DFT (PBE) run on ordered Si0.125Ge0.875 (No. 38), neutral V_{Ge} center (site 4 of 5), 32-atom cell finished: mean outward displacement of first-shell atoms from the defect site = -0.319 Å, maximum host-atom displacement Δr_max = 0.390 Å
DFT (PBEsol) run on ordered Ge0.5Si2.5C (No. 38), neutral H_{i} center, 32-atom cell finished: maximum host-atom displacement Δr_max = 1.256 Å
DFT (LDA) run on B3AlN4 (P3m1), (11-20) surface, 4.0 Å film (remark: doubtful: it includes the strain energy of another functional's geometry) finished: surface energy σ = 2.2 J/m²
DFT (r2SCAN) run on TiTaC2 (R-3m) finished: mean density of states in a window of roughly ±0.4 eV centred on E_F = 0.281 states/eV per atom
DFT (PBE) run on ordered ZnS0.4Te0.6 (No. 8), neutral H_{i} center, 30-atom cell finished: calculated largest spacing between adjacent energy levels near the Fermi level = 0.660 eV, calculated highest occupied to lowest unoccupied eigenvalue gap = 0.000 eV
DFT (r2SCAN) run on tetragonal lanthanum carbide(110) surface (No. 139), 11.2 Å film finished: work function = 2.3 eV
vdW-DF-cx run on Ge2S5Sc2 (No. 164), 2D form, 1 layer finished: calculated energy gap = 1.1 eV
DFT (r2SCAN) run on B4N3P(11-20) surface (No. 156), 6.7 Å film finished: electron affinity = 3.5 eV
DFT (r2SCAN) run on MgO (Fm-3m), (001) surface, 12.6 Å film finished: surface energy σ = 1.1 J/m² [lab value: surface energy = 1.15 J/m² (single crystal, (001) face, 298 K, in air, cleavage)]
DFT (PBE) run on CoRh(11-20) surface (No. 166), 6.6 Å film finished: work function = 4.4 eV
revPBE run on Mg4O7Zn3(001) surface (No. 12), 13.4 Å film finished: calculated energy gap = 1.7 eV
vdW-DF2 run on copper chromium diselenide(11-20) surface (No. 160), 3.7 Å film finished: mean density of states in a window of roughly ±0.2 eV centred on E_F = 0.439 states/eV per atom, spin polarisation near the Fermi level = 100 %, largest single-site spin moment (m_max) = 3.074 Bohr magnetons
DFT (PBEsol) run on lanthanum orthoantimonate (No. 60) finished: a-axis length = 5.406 Å, unit-cell edge length b = 12.95 Å, lattice parameter c = 5.137 Å, mass density = 5.998 g/cc, nearest-neighbor distance averaged over all atoms = 2.047 Å, separation of the closest pair of atoms = 1.950 Å
MACE-MPA-0 (machine-learned potential) run on AlGaIn4N6 (No. 8) finished: volume = 14 Å³ per atom
DFT (PBEsol) run on MoSeTe, 2D form (remark: doubtful) finished: electron affinity = 4.1 eV
MACE-MPA-0 (machine-learned potential) run on Ni3Sn4 (C2/m), (001) surface, 10.2 Å film finished: surface energy σ = 0.8 J/m²
DFT (PBEsol) run on marcasite FeS2 (Pnnm), Co substituting for Fe, 1 in 8 (remark: doubtful) finished: net spin magnetic moment per cell = 0.284 Bohr magnetons, largest single-site spin moment (m_max) = 0.148 Bohr magnetons
PBEsol+D3 run on copper monoxide, Bi_{Cu} center in a sheet, 12.5% Bi (remark: doubtful) finished: mean density of states in a window of roughly ±0.4 eV centred on E_F = 0.344 states/eV per atom
DFT (r2SCAN) run on L12 Fe3Ga(111) surface, 8.4 Å film (remark: doubtful: it includes the strain energy of another functional's geometry) finished: surface energy σ = 2.0 J/m²
DFT (PBEsol) run on TiW (Cmmm) finished: volume = 16 Å³ per atom
DFT (PBEsol) run on MgZnO2 (Cmmm) finished: total (electronic + ionic) dielectric constant = 7
SevenNet-0 (machine-learned potential) run on CoPtNi (P4/nmm) finished: volume = 13 Å³ per atom
DFT (LDA) run on ordered W0.5Mo0.5S2 (No. 59) (remark: doubtful: it includes the strain energy of another functional's geometry) finished: ΔH_f = -1.1 eV per atom
PET-OMat-S (machine-learned potential) run on Cu3VSe4 (P-43m), Co substituting for Cu, 1 in 12 finished: energy of substitution = 0.5 eV